Calculated properties

We ran optB88-vdW//r²SCAN+rVV10 on the reaction C4H11O3Si* + H2 → Si(nBu)(OH)3 + H* at a full inhibitor layer of butyltrihydroxysilane (bound by Si(nBu)(OH)3 → SiC4H11O3* + ½ H2; 5.4 per nm²) on bare Cu(111) slab (1.48 nm² cell) (remark: r2SCAN+rVV10 missed its lab check on layers' densities and losses; the reference surface relaxed to a lower form; the saddle may be that of another motion; the top comes before the co-reactant splits) and found that its transition-state energy relative to the separated reactants is 1.24 eV and its maximum activation energy from any minimum along the reaction path is 1.10 eV.

When the reaction N-H* + MoCl5 → N-MoCl4* + HCl at a full inhibitor layer of phenol (bound by phenol → C6H5O* + H*; 1.7 per nm²) on a-Si₃N₄ with 4.3 NH₂/nm² and 4.3 NH/nm² (1.16 nm² cell) is calculated with HSE06-D3(BJ)//r²SCAN+rVV10 (remark: not checked against measurements; its edge-sharing tetrahedra may be unusually reactive; one patch of a glass that a learned potential made; the slab has a lower form), the transition-state energy relative to the separated reactants is -0.89 eV, the reaction barrier from the adsorbed state is 0.84 eV, the shift of the transition-state energy by the inhibitor, inhibited less uninhibited surface, each at its best site is 0.38 eV, the reaction energy from the separated reactants to the adsorbed products is -1.36 eV and the ΔE, separated reactants → separated products is -0.88 eV.

When the reaction [C2H3O2]* + HfCp(OMe)3 → OMe* + [C2H3O2]Hf(C5H5)(OMe)2* (HfCp(OMe)3 = (cyclopentadienyl)trimethoxohafnium) at a full inhibitor layer of acetic acid (bound by AcOH + OH* → C2H3O2* + H2O; 6.7 per nm²), less one molecule per cell, on amorphous HfO2 with 6.7 OH per nm² (1.19 nm² cell) is calculated with rev-vdW-DF2//r²SCAN+rVV10 (remark: not checked against measurements; a higher saddle may lie on the way; an unconfirmed saddle; one patch of a glass that a learned potential made), the transition-state energy relative to the separated reactants is 0.60 eV and the reaction barrier from the adsorbed state is 1.24 eV.

We ran optB88-vdW//r²SCAN+rVV10 on the reaction [C4H9S]* + MoCl5 → Cl* + [C4H9S]MoCl4 at a full inhibitor layer of butanethiol (bound by BuSH → C4H9S* + ½ H2; 6.1 per nm²) on bare W(110) (1.48 nm² cell) (remark: not checked against measurements; the top may be a constrained point on the way into the layer) and found that its transition-state energy relative to the separated reactants is 1.98 eV.

We ran optB88-vdW//r²SCAN+rVV10 on the reaction Ru(tmm)(CO)3 → Ru(tmm)(CO)2* + CO* (Ru(tmm)(CO)3 = tricarbonyl(trimethylenemethane)ruthenium) at a full inhibitor layer of FC6H4NH2 (bound by FC6H4NH2 → C6H5NF* + ½ H2; 2.5 per nm²) on bare Ru(0001) (1.57 nm² cell) (remark: not checked against measurements; from a constrained structure, not a true saddle; the inhibitors move aside, over an unknown barrier; the top may be a constrained point on the way into the layer) and found that its transition-state energy relative to the separated reactants is 0.75 eV and its shift of the transition-state energy by the inhibitor, inhibited less uninhibited surface, each at its best site is 3.90 eV.

When the reaction O-H* + MoCl5 → O-MoCl4* + HCl at a full inhibitor layer of ethanol (bound by EtOH + OH* → C2H5O* + H2O; 3.4 per nm²), less one molecule per cell, on native oxide of tungsten, modeled as amorphous WO₃ with 4.1 OH per nm² (1.46 nm² cell) is calculated with rev-vdW-DF2//r²SCAN+rVV10 (remark: not checked against measurements; a lower path may exist; from a constrained structure, not a true saddle; one patch of a glass that a learned potential made; the products lie above the transition state), the transition-state energy relative to the separated reactants is 0.23 eV and the shift of the transition-state energy by the inhibitor, inhibited less uninhibited surface, each at its best site is 0.33 eV.

When the reaction [C6H6N]* + HfCl4 → Cl* + [C6H6N]HfCl3 at a full inhibitor layer of aniline (bound by aniline → C6H6N* + H*; 2.7 per nm²), less one molecule per cell, on clean a-Al₂O₃ surface (1.11 nm² cell) is calculated with rev-vdW-DF2//r²SCAN+rVV10 (remark: not checked against measurements; from a constrained structure, not a true saddle; one patch of a glass that a learned potential made; the products lie above the transition state), the transition-state energy relative to the separated reactants is 0.06 eV.

We ran HSE06-D3(BJ)//r²SCAN+rVV10 on the reaction O-H* + HfCl4 → O-HfCl3* + HCl at a full inhibitor layer of aniline (bound by aniline + OH* → C6H6N* + H2O; 4.9 per nm²), less one molecule per cell, on hydroxyl-covered wurtzite ZnO(0001) (bridging OH coverage 5.6 nm⁻²) (1.44 nm² cell) (remark: not checked against measurements; from a constrained structure, not a true saddle; the polar slab has an unscreened field; the reference layer relaxed to a lower form; the true top may be higher) and found that its transition-state energy relative to the separated reactants is 0.69 eV, its reaction barrier from the adsorbed state is 1.40 eV and its shift of the transition-state energy by the inhibitor, inhibited less uninhibited surface, each at its best site is 3.82 eV.

We ran rev-vdW-DF2//r²SCAN+rVV10 on the reaction [C6H6N]* + Mo(CO)6 → [C6H6N]Mo(CO)5* + CO at a full inhibitor layer of aniline (bound by aniline → C6H6N* + ½ H2; 4.5 per nm²) on bare TiN(100) surface (1.78 nm² cell) (remark: not checked against measurements; from a constrained structure, not a true saddle) and found that its transition-state energy relative to the separated reactants is 5.22 eV and its reaction barrier from the adsorbed state is 5.46 eV.

We ran r²SCAN+rVV10 on the reaction Mo(cht)(CO)3 → Mo(cht)(CO)2* + CO (Mo(cht)(CO)3 = tricarbonyl(cycloheptatriene)molybdenum) on hydroxylated monoclinic ZrO2(-111), with 4.5 bridging OH per nm² (1.33 nm² cell) (remark: this method missed its lab check on barriers; the saddle may be that of another motion) and found that its transition-state energy relative to the separated reactants is 0.83 eV.

When the reaction HfCl4 → HfCl3* + Cl* at a full inhibitor layer of (dimethylamino)trimethylsilane (bound by SiMe3(NMe2) → SiC3H9* + C2H6N*; 0.7 per nm²) on SiO₂ (amorphous, dried, strained exposed Si, 1.4 free OH/nm²) (1.45 nm² cell) is calculated with r²SCAN+rVV10 (remark: not checked against measurements; one patch of a glass that a learned potential made; the slab has a lower form), the transition-state energy relative to the separated reactants is -0.17 eV, the reaction barrier from the adsorbed state is 0.80 eV, the shift of the transition-state energy by the inhibitor, inhibited less uninhibited surface, each at its best site is 0.81 eV and the reaction energy from the separated reactants to the adsorbed products is -1.41 eV.

When the reaction RuCp2 → Ru(C5H5)* + C5H5* (RuCp2 = bis(cyclopentadienyl)ruthenium) on bare Ir(111) slab (1.02 nm² cell) is calculated with r²SCAN+rVV10 (remark: this method missed its lab check on barriers; from a constrained structure, not a true saddle), the transition-state energy relative to the separated reactants is -0.73 eV.

We ran rev-vdW-DF2//r²SCAN+rVV10 on the reaction O-H* + SiMe2(NMe2)2 → O-SiMe2(NMe2)* + HNMe2 (SiMe2(NMe2)2 = bis(dimethylamino)dimethylsilane) on wurtzite CoO(0001) with 5.7 bridging OH per nm² (a model of cobalt's native oxide) (1.40 nm² cell) (remark: r2SCAN+rVV10 missed its lab check on barriers; a lower path may exist; this method nearly closes the oxide's gap) and found that its transition-state energy relative to the separated reactants is 0.06 eV.

When the reaction [C4H9S]* + MoCl5 → Cl* + [C4H9S]MoCl4 at a full inhibitor layer of butanethiol (bound by BuSH + OH* → C4H9S* + H2O; 3.1 per nm²), less one molecule per cell, on a-Ta₂O₅ with an OH site density of 4.7 sites/nm² (1.27 nm² cell) is calculated with optB88-vdW//r²SCAN+rVV10 (remark: not checked against measurements; one patch of a glass that a learned potential made; the slab has a lower form), the transition-state energy relative to the separated reactants is -1.60 eV, the reaction barrier from the adsorbed state is 0.01 eV, the reaction energy from the separated reactants to the adsorbed products is -1.67 eV and the ΔE, separated reactants → separated products is -0.50 eV.

When the reaction [C4H9S]* + Ru(EtCp)2 → EtCp* + [C4H9S]Ru(EtCp) (Ru(EtCp)2 = bis(ethylcyclopentadienyl)ruthenium) at a full inhibitor layer of butanethiol (bound by BuSH + OH* → C4H9S* + H2O; 5.8 per nm²) on hydroxylated h-La₂O₃(0001) with 10.0 OH nm⁻² (1.20 nm² cell) is calculated with HSE06-D3(BJ)//r²SCAN+rVV10 (remark: not checked against measurements; from a constrained structure, not a true saddle; the slab has a lower form; the surface has many forms, and lower ones may exist), the transition-state energy relative to the separated reactants is 10.34 eV.

When the reaction MoO2Cl2 → MoO2Cl* + Cl* at a full inhibitor layer of butanethiol (bound by BuSH → C4H9S* + ½ H2; 5.0 per nm²) on Mo(110), with half a layer of O in threefold hollows (2×1) (1.82 nm² cell) is calculated with rev-vdW-DF2//r²SCAN+rVV10 (remark: not checked against measurements; from a constrained structure, not a true saddle; the inhibitors move aside, over an unknown barrier; the top may be a constrained point on the way into the layer), the transition-state energy relative to the separated reactants is 0.53 eV and the shift of the transition-state energy by the inhibitor, inhibited less uninhibited surface, each at its best site is 2.23 eV.

We ran optB88-vdW//r²SCAN+rVV10 on the reaction O-H* + Ru(EtCp)2 → O-Ru(EtCp)* + EtCpH (Ru(EtCp)2 = bis(ethylcyclopentadienyl)ruthenium) at a full inhibitor layer of pyridine (bound by pyridine → C5H4N* + H*; 2.0 per nm²), less one molecule per cell, on amorphous MoO₃ with 4.1 OH/nm² (model of the native oxide on Mo) (1.46 nm² cell) (remark: not checked against measurements; a structure isn't fully relaxed; from a constrained structure, not a true saddle; one patch of a glass that a learned potential made) and found that its transition-state energy relative to the separated reactants is -0.20 eV, its reaction barrier from the adsorbed state is 0.97 eV and its shift of the transition-state energy by the inhibitor, inhibited less uninhibited surface, each at its best site is 0.16 eV.